{"formula": "Mo(CH2CHCH2)Cp(CO)2 adsorbed on Mo(110) precovered with 9.1 CO per nm²", "case": "1.75 nm² cell", "xc": "rev-vdW-DF2", "Mo-H bond length within the adsorbate [Å]": 1.94, "longest C-C bond length within the adsorbate [Å]": 1.49, "longest C-O bond length within the adsorbate [Å]": 1.34}